Computed values

At the RPBE level, an ordered alloy with bismuth at a site fraction x = 1/16 on the silicon sublattice of Si (silicon) (No. 227) (cell formula Si15Bi, SG F-43m, charge 0, shear plane (111), shear direction [11-2], other σij = 0) shows a τ_true at shear strain γ = 21% of 5.33 GPa, a τ_true at shear strain γ = 24.5% of 5.83 GPa, a τ_true at shear strain γ = 28% of 6.01 GPa, a τ_true at shear strain γ = 31.5% of 6.06 GPa, a τ_true at shear strain γ = 35% of 6.10 GPa and a τ_true at shear strain γ = 38.5% of 6.05 GPa.